Calculated properties

When a F dopant on an O site adjacent to a N dopant on an O site in cubic Y₂O₃ [Ia-3] (charge -1, spin 1/2, about C1 symmetry, nucleus: N with 4 Y at 2.22 to 2.29 Å, part of the defect, 4.83 Å from the atom with the most spin) is calculated with r2SCAN on HSE06 geometries (remark: this charge is never the stable one), the quadrupole coupling eQVzz/h of ¹⁴N is -0.58 MHz and the net spin on the atom (in its Voronoi cell) is 0.000 electrons. We ran harmonic transition-state theory on rev-vdW-DF2 on the dissociation of adsorbed CH₃OH into adsorbed CH₃O and H on CO-precovered Ru(0001) (9.8 CO per nm²) (surface cell area 1.02 nm²) (remark: this method missed its lab check on clean surfaces' barriers; the barrier may be too high, as the path starts above the reactants' lowest state) and found that its log10 of the forward rate constant in s⁻¹ (200 °C) is 3.5, its log10 of the forward rate constant in s⁻¹ (300 °C) is 5.2, its log10 of the forward rate constant in s⁻¹ (400 °C) is 6.4 and its log10 of the backward rate constant in s⁻¹ (300 °C, per site at unit coverages) is 0.9. We ran harmonic transition-state theory on RPBE//rev-vdW-DF2 on CH₂CCH(a) → CH₂CC(a) + H(a) on the Al-terminated (10-11) face of Ni₂Al₃ and found that its log10 of the forward rate constant in s⁻¹ (200 °C) is -2.3, its log10 of the forward rate constant in s⁻¹ (300 °C) is 0.5, its log10 of the forward rate constant in s⁻¹ (400 °C) is 2.4 and its log10 of the backward rate constant in s⁻¹ (300 °C, per site at unit coverages) is 3.9. When a Zn dopant on an Al site adjacent to interstitial H in corundum (Al₂O₃) (charge -1, spin 1/2, about C3 symmetry, nucleus: Zn with 1 H at 1.77 Å and 6 O at 1.99 to 2.15 Å, part of the defect, 1.77 Å from the atom with the most spin) is calculated with DFT-HSE06 (remark: this charge is never the stable one; the isotropic part lacks core polarization), the isotropic ⁶⁷Zn hyperfine coupling a is -10.5 MHz and the axial ⁶⁷Zn hyperfine coupling b (A∥ = a + 2b) is 6.45 MHz.